Task: estimate the r²SCAN+rVV10 result for In2GaAlTe4 (I-42m).
Answer: density ρ 5.75 g/cm^3, decomposition energy (negative if stable) 41 meV atom⁻¹ and atomization energy per atom 3.14 eV per atom